Simulation summary

Compound & System & Theory & Remark & C_Q(⁷¹Ga) [MHz] \\
\hline
amorphous indium gallium zinc oxide with an atomic ratio of In:Ga:Zn = 1:2:1 & Ga atom (bonded to 4 O; 3.48 Å from the defect) at interstitial H (charge -1; as H on metal; nearest metals Zn at 1.5 Å, Ga at 2.1 Å, In at 3.3 Å, Zn at 3.4 Å and Ga at 3.5 Å) & LAK on r²SCAN geometries & such values missed their lab check; a learned potential made the glass; usually not the lowest form at this charge; includes a lasting rearrangement of the glass & 26.7 \\
a-Ga$_{2}$O$_{3}$ & Ga atom (bonded to 5 O; to 4 O without the defect; 3.55 Å from the defect) at an O vacancy holding one H (charge -1; as H on metal; the missing O was bonded to 3 Ga; nearest metals Ga at 1.3 Å, Ga at 1.6 Å, Ga at 2.6 Å, Ga at 3.5 Å and Ga at 3.5 Å) & HSE06 on r²SCAN geometries & such values missed their lab check; a learned potential made the glass; metals trap two of the electrons, and in HSE06 such forms are almost never as stable as charge +1 & 32.5 \\
amorphous InGaZnO4 (cooled at 270 K/ps) & Ga atom (bonded to 5 O at 1.89 to 1.99 Å), defect-free, quenched sample 6 & HSE06 on r²SCAN geometries & such values missed their lab check; a learned potential made the glass; the sign means little, as η is near 1 & -11.6 \\
amorphous indium gallium zinc oxide with an atomic ratio of In:Ga:Zn = 1:3:2 & Ga atom (bonded to 4 O; 3.64 Å from the defect) at an O vacancy (charge 0; the missing O was bonded to 2 In, 1 Ga and 1 Zn; nearest metals In at 1.8 Å, In at 1.9 Å, Ga at 2.2 Å, Zn at 2.5 Å and Ga at 3.6 Å) & LAK on r²SCAN geometries & such values missed their lab check; a learned potential made the glass & 13.5 \\